Calculated properties

According to PBEsol, YAu4Sn (P4/mmm) has a wavenumber of the lowest-lying optical phonon at the Brillouin zone centre (negative if imaginary) of 44.05 cm-1. At the optB86b-vdW level, RuPt8 (I4/mmm) shows a N(E) within ~0.4 eV of EF of 1.536 states/eV per atom. At the r2SCAN-L level, iodine on the tellurium site in Sb3Te2 (R-3m) (1-in-26 replacement) shows a N(E) within ~0.4 eV of EF of 0.505 states/eV per atom. According to r2SCAN+rVV10, tantalum on the iron site (12-fold site) in Fe3Al2Si3 (P-1) (1-in-12 replacement) (remark: doubtful) has a M_tot per cell of 1 μB and a highest spin moment of any atom of 1.154 μB. At the HSE06 level, the (10-10) surface plane of W5Mo3 (R32) (4.1-Å-thick slab) (remark: doubtful: it includes the strain energy of another functional's geometry) shows a surface energy γ of 3.6 J/m^2. At the HSE12s level, the (010) surface of Sr2ScSbO6 (P21/c) (8.5 Å film) shows a computed band-gap energy of 4.1 eV. According to PBEsol, Fe5As (Cmmm) has a bulk modulus B0 of 191 GPa. According to r2SCAN, Sc3AgAu2Al3 (P31c) has a N(E) within ~0.4 eV of EF of 0.360 states/eV per atom. At the LDA level, vanadium on the hafnium site in HfSnSe2Te2 (P-3m1) (1-in-4 replacement) shows a N(E) within ~0.4 eV of EF of 0.297 states/eV per atom, a spin polarization around the Fermi energy of 31.80 % and a highest spin moment of any atom of 1.496 μB. According to PBEsol, the (0001) surface plane of Ag5Al2 (R-3m) (15.8-Å-thick slab) has a N(E) within ~0.2 eV of EF of 0.289 states/eV per atom. At the r2SCAN level, CaLa2CoO6 (R-3) (remark: doubtful: the run may have ended in a false, metastable or unconverged electronic or spin state) shows a N(E) within ~0.4 eV of EF of 0.330 states/eV per atom, a spin polarization around the Fermi energy of -98.13 % and a highest spin moment of any atom of 0.797 μB. According to PBEsol, the (101) surface plane of Ba4SnP (P4/mmm) (13.7-Å-thick slab) has a N(E) within ~0.2 eV of EF of 0.664 states/eV per atom.